DFT results

1. the aqueous oxidation of the Si-Sn bond of SiH3-SnH3 (a cluster model of SiGeSn) by peracetic acid, 3 further explicit waters, etchant at 1 mol/L, one-step oxidation: r2SCAN-D4/SMD//B3LYP-D4 (remark: this method missed its lab check) free energy of the pre-reaction complex with respect to the isolated reactants at 25 °C 25.4 kJ mol⁻¹, Gibbs energy of the transition state relative to the separated reactants (Si-O forms, Sn-O forms, Si-Sn breaks, O-O breaks and 2 H transfers, 25 °C) 69.7 kJ/mol, Gibbs energy ΔG of the post-reactive complex relative to the reactants at infinite separation (25 °C) -393.2 kJ mol⁻¹
2. pristine m-WO3(001), ordered monolayer of the phosphonic acid C2H7O3P (R-PO(OH)2 → RPO3H* + H*, R = ethyl, H* on a surface anion), molecules packed at 3.69 per nm², 2 to a cell: BEEF-vdW on rev-vdW-DF2 geometries (remark: this kind of calculation missed its lab check; such changes were mostly too negative; protons moved, so the layer isn't quite the equation's product) ΔWF upon coating (vacuum-level offset, band bending not included) -1.82 eV
3. a shorted capacitor of wurtzite Al0.67Sc0.33N (0001) between Pt(111) electrodes, 8 cation planes thick, ordered alloy with zigzag chains of the rarer cation, fcc Pt strained to fit the film, single domain, with 1 N added for each outermost cation at its top interface, polarized away from the top interface: LDA on r2SCAN+rVV10 geometries (remark: not checked against measurements; an interface reacted) n-type Schottky barrier shift at the top interface with respect to the stoichiometric case 0.33 eV
4. Ru(CH3)Cl3* → RuCl3* + CH3* on Ru(0001): r2SCAN+rVV10//rev-vdW-DF2 (remark: the same calculation in rev-vdW-DF2 missed its lab check; further bonds break past the saddle) E_TS − E_IS, with the adsorbed reactant as initial state 0.50 eV
5. Cl-modified Si(100) (13.5 Cl atoms/nm² added to the clean p(2×2) buckled-dimer surface), recoil ejection of Cl from the surface, chlorine at the very top of the slab, attached through 1 Cl–Si bond, recoiling perpendicularly outward, 0 K, 1.18 nm² cell: r2SCAN meta-GGA (remark: Bader's method divides the host's own bonds unreliably) mean Bader charge on the bonded Si neighbors before the kick 2.17 e
6. electron-induced loss of a singly charged chlorine cation from gas-phase MoO2FCl leaving neutral MoO2F and 2 free electrons: PBE0-D3(BJ)//ωB97X-D3(BJ) (remark: not checked against measurements) thermodynamic threshold (T = 0 K) 17.23 eV
7. indium monoarsenide, Cu interstitial defect, defect charge of +1: DFT (PBEsol) (remark: the host's gap nearly or wholly closes in this functional) force constant k of the Cu–As stretch (3 nearest As atoms) 2.2 eV/Å², force constant k of the Cu–In stretch (3 nearest In atoms) 1.7 eV/Å²
8. the aqueous half-reaction [WO(OH)(H2O)4]²⁺ + e⁻ ⇌ [W(OH)3(H2O)3]⁺: PBE0-D3(BJ)/SMD//B3LYP-D4 with no outer waters and a literature proton hydration energy (remark: the same calculation in ωB97M-V/SMD missed its lab check; the method's mean absolute error on like measurements is 0.38 V) standard electrode potential relative to the standard hydrogen electrode (SHE) -0.30 V
9. gas-phase reaction MnCp(CO)2(NH3) → MnCp(CO)(NH3) + CO: CCSD(T)//PBE0-D3(BJ) (remark: a ground state's spin is unsure; a large T1 diagnostic) DH_298 (bond dissociation enthalpy) 180.0 kJ mol⁻¹
10. fluorinated monoclinic HfO2(-111), with 18.3 F per nm², top Hf atom (originally bonded to already come out onto the surface, 6.3 Å from its site, and has 6 F) carrying 2 NH2 (the surface has 2 F fewer), in a rebuilt form of the surface, 1.31 nm² cell: r2SCAN+rVV10 (remark: the surface has many rebuilt forms, and lower ones may exist; the surface is metastable, as it has a lower form) Bader charge on Hf 2.73 e, overall QTAIM (Bader) charge of the ligands -1.10 e, outward shift of the Hf atom -0.71 Å, minimum bond length of the Hf atom to the surface 2.18 Å, remaining back-bond count of the Hf atom to the surface 2
11. the aqueous cleavage of the Si-Ge bond of SiH(GeH3)2-GeH3 (a cluster model of SiGe) by F⁻, 3 further explicit waters, etchant at 1 mol/L, associative path: LC-ωPBE-D3(BJ)/SMD//B3LYP-D4 (remark: this method missed its lab check; the change with temperature is unreliable; ωB97M-V's barriers for Ge and SiGe are far above those from measured etch rates) log10 k (Eyring, per bond, k in s⁻¹, 80 °C, 1 M etchant) -5.3
12. gas-phase dissociation InMe2(NMe2) → InMe(NMe2) + CH3: ωB97M-V//ωB97X-D3(BJ) (remark: not checked against measurements) ΔE_diss(0 K) 2.78 eV
13. interstitial H at the coincidence interface of C54 TiSi2(001) with bcc Ta(110), 1.18 nm² of interface per impurity atom, 6:15 surface cell coincidence, in-plane misorientation 10.7°, Ta slab strained by 1.6% and 0.2%, a axis shortest and c axis longest: r2SCAN meta-GGA (remark: not checked against measurements; an idealized interface, with no sites tried inside the Ta; the conductor would break within itself first) ΔE_FS of an interstitial solute, bulk TiSi2 site to TiSi2 fracture surface (negative if bound) -0.80 eV
14. amorphous indium gallium zinc oxide with an atomic ratio of In:Ga:Zn = 3:1:1, O atom (bonded to 1 In, 1 Ga and 2 Zn; 3.94 Å from the defect) at interstitial H (charge -1; as H on metal; nearest metals In at 1.9 Å, In at 1.9 Å, Ga at 2.7 Å, Zn at 3.0 Å and Zn at 3.0 Å): r2SCAN meta-GGA (remark: such values missed their lab check; a learned potential made the glass; usually not the lowest form at this charge; includes a lasting rearrangement of the glass) ¹⁷O quadrupole coupling C_Q (eQV_zz/h) -3.44 MHz, quadrupolar asymmetry parameter η_Q 0.55
15. aqueous conversion of [Ba(C6H5O7)(H2O)5]⁻ (distorted dodecahedral, singlet, ligand bound by 1 alcohol OH and 2 carboxyl O, protonated at coordinated alcohol O) to [Ba(C6H5O7)(H2O)6]⁻ (capped square antiprismatic, singlet, ligand bound by 1 alcohol OH and 2 carboxyl O, protonated at coordinated alcohol O), balanced by liquid water; ligand, in any protonation state: citrate: ωB97M-V/SMD//B3LYP-D4 with no outer waters (remark: not checked against measurements) standard Gibbs energy change at 25 °C 18.3 kJ mol⁻¹
16. gas-phase oxygen transfer Ir(acac) + N2O → IrO(acac) + N2, acac: acetylacetonate: PW6B95-D3(BJ)//ωB97X-D3(BJ) (remark: the same calculation in ωB97M-V missed its lab check on activation energies; strong spin-orbit coupling is left out) enthalpy barrier at 298 K with respect to the free reactants on the triplet potential energy surface 4.8 kJ mol⁻¹